DFT results

HSE06 (partly with r2SCAN force constants) + T-matrix and Boltzmann transport run on corundum (Al2O3), point defect Se_O, charge state 0, orientational average (remark: the same calculation in r2SCAN missed its lab check) finished: critical defect concentration for a 10% drop in κL at 300 K = 2.2e+19 per cm³, critical defect concentration for a 50% drop in κL at 300 K = 3.6e+20 per cm³
r2SCAN+rVV10 run on F adsorbed on Ge(100)-(2×1):H, one H per dimer atom, coverage of 0.78 nm⁻² (remark: a bond of the surface opens) finished: shortest F-Ge bond length between adsorbate and surface = 1.78 angstrom
CCSD(T)//ωB97X-D3(BJ) run on Li(OH) → Li + OH (gas phase) (remark: not checked against measurements) finished: bond dissociation energy at 0 K = 4.43 eV
RPBE//rev-vdW-DF2 run on H-transfer step from adsorbed CH2C(C)CH2O to the Ru(10-15) surface, CH2C(C)CH2O* → CH2C(C)CHO* + H* finished: activation energy from the adsorbed reactant = 0.98 eV